DFT results

With optB88-vdW//r²SCAN+rVV10, we obtain for the reaction Ta(NtBu)(NMe2)3 → C10H26N4Ta* + H* (by C-H scission; Ta(NtBu)(NMe2)3 = (tert-butylimido)tris(dimethylamido)tantalum) at a full inhibitor layer of aniline (bound by aniline → C6H6N* + ½ H2; 2.7 per nm²) on clean W(110) surface (1.48 nm² surface unit cell) (remark: not checked against measurements; an unconfirmed saddle; the inhibitors move aside, over an unknown barrier) an ETS − E(separated reactants) of 0.12 eV, a barrier height measured from the adsorbed state of 1.30 eV and an ETS(inhibited) − ETS(uninhibited), each at its best site of 3.38 eV.